SbB₃O₆ (space group #5) / HSE06 / theoretical least direct gap: 5.85 eV / theoretical band gap with spin-orbit coupling: 5.29 eV
Cd₄BeTe₅ (space group #82) / r2SCAN / theoretical least direct gap: 1.57 eV
Mg2Ge3O8 (space group C2/m) / r2SCANh / theoretical least direct gap: 5.51 eV / theoretical band gap with spin-orbit coupling: 5.21 eV / density: 4.93 g/cm³ / energy above competing phases: 40 meV/atom
Zn3TeSe2 (space group Cc) / HSE06 / theoretical least direct gap: 2.27 eV
Ca₃Zr₂O₇ (space group #63) / PBE0 / theoretical least direct gap: 5.85 eV / theoretical band gap with spin-orbit coupling: 5.85 eV / density: 4.22 g/cm³ / energy above competing phases: 55 meV/atom
gadolinium oxynitrate (GdO(NO₃)) (space group #113) / HSE06 / theoretical least direct gap: 5.33 eV / density: 4.43 g/cm³ / energy above competing phases: 48 meV/atom
Ag₂InGaS₄ (space group #82) / HSE06+D3 / theoretical least direct gap: 1.93 eV / theoretical band gap with spin-orbit coupling: 1.92 eV / density: 4.92 g/cm³ / energy above competing phases: 0 meV/atom
yttrium disulfide (YS₂) (space group #12) / HSE06 / theoretical least direct gap: 3.15 eV / theoretical band gap with spin-orbit coupling: 2.86 eV / density: 3.71 g/cm³ / energy above competing phases: 9 meV/atom; vs experimental value: YS2 (phase not stated): density 4.35 g/cm³ (x-ray)
Sc₂MoO₆ (space group #136) / r2SCANh / theoretical least direct gap: 2.93 eV / theoretical band gap with spin-orbit coupling: 2.91 eV / density: 4.49 g/cm³ / energy above competing phases: 56 meV/atom
MgZn₂P₂ (space group #164) / HSE06 / theoretical least direct gap: 2.03 eV / density: 4.12 g/cm³ / energy above competing phases: -25 meV/atom
TaSbO₅ (space group #15) / HSE06 / theoretical least direct gap: 4.82 eV
BeCdSi2P4 (space group I-4) / r2SCAN / theoretical least direct gap: 1.69 eV